First-principles data

compound	space group	case	functional	remark	result
a single Co adatom on Ta(110) with Mg in a quarter of its top layer	-	-	transition-state theory on r2SCAN+rVV10	not checked against measurements; functionals disagree on its spin; the added element's arrangement is assumed	per-path rate constant for hopping in the lowest-barrier direction at 25 °C 1.1e-07 s⁻¹; per-path rate constant for hopping in the lowest-barrier direction at 100 °C 0.0010 s⁻¹; per-path rate constant for hopping in the lowest-barrier direction at 250 °C 33 s⁻¹; per-path rate constant for hopping in the lowest-barrier direction at 400 °C 10000 s⁻¹
shorted capacitor of wurtzite AlN (0001) on Pt(111) and under Ti-ended TiN(111)	-	8 cation planes thick, fcc Pt and rock-salt TiN strained to fit the film, abrupt single-domain model, at the bottom electrode	RPBE on r2SCAN+rVV10 geometries	the same calculation in r2SCAN+rVV10 missed its lab check; an electrode reconstructed; includes any change in the interface's bonding	Φn(P away from electrode) − Φn(P toward electrode) -0.03 eV
ruthenium monosilicide (RuSi)	Pm-3m, no. 221	vacancy-assisted Ga migration, on Si's site, paired with a vacancy of Si, rich limits set by the pure elements or spontaneous vacancies, ignoring other compounds	RPBE on r2SCAN geometries	the same calculation in r2SCAN missed its lab check; may not be converged with the cell's size; diffusion in real samples may be far faster	activation energy for diffusion including vacancy formation in the ruthenium-rich limit 1.75 eV; activation energy for diffusion including vacancy formation in the silicon-rich limit 2.22 eV
H2O* on Al/Ru-terminated RuAl(110)	-	-	rev-vdW-DF2	this method missed its lab check	E_ads (negative if bound) -0.54 eV
gaseous AgF2	-	name: silver difluoride	binary-encounter-Bethe (BEB) theory on G0W0 levels//ωB97X-D3(BJ)	not checked against measurements	Maxwellian EII rate coefficient at kT_e = 2 eV 4.8e-17 m³/s; Maxwellian EII rate coefficient at kT_e = 3 eV 6.2e-16 m³/s; Maxwellian EII rate coefficient at kT_e = 5 eV 5.7e-15 m³/s; Maxwellian EII rate coefficient at kT_e = 10 eV 3.8e-14 m³/s
Fe_i in amorphous HfO2	-	charge +3, Fermi level at mid-gap, mean over cells' lowest sites	PBEsol on r2SCAN geometries	not checked against measurements; a learned potential made the glass; the glass settled further in some cells	dissolution energy relative to bulk Fe 1.73 eV; E_sol vs. isolated Fe atom -3.93 eV
rhombohedral bismuth(III) selenide	R-3m, no. 166	Li dopant on a Bi site	r2SCAN+rVV10	-	net atomic charge of Li from Bader analysis, defect charge state -2 0.90 e
one Sb atom adsorbed on the (0001) face of Ru whose fcc hollows are saturated with H	-	-	transition-state theory on r2SCAN+rVV10	this method missed its lab check on barriers; the prefactor is assumed, and may be tenfold off	per-path rate constant for hopping in the lowest-barrier direction at 25 °C 3.9e-05 s⁻¹; per-path rate constant for hopping in the lowest-barrier direction at 100 °C 0.14 s⁻¹; per-path rate constant for hopping in the lowest-barrier direction at 250 °C 1700 s⁻¹; per-path rate constant for hopping in the lowest-barrier direction at 400 °C 340000 s⁻¹